Simulation summary

rev-vdW-DF2 predicts that γ-indium(II) selenide (R3m) (+2.4% (0001) biaxial strain, out-of-plane dimension fixed) has a ΔE vs. the undeformed cell of 7.621 meV/atom and an average in-plane stress (tensile positive) of 1.733 GPa.
SCAN+rVV10 gives KNaH₄N₂ (Pm) (remark: doubtful: the cell isn't fully relaxed) a hole eff. mass (directional harmonic avg.) of 1.383 m_e.